Sb₂As₂Se₃Te₃ (space group R3m) was studied in HSE06+D3(BJ) (remark: doubtful), where its calculated direct gap Eg,dir equals 0.400 eV.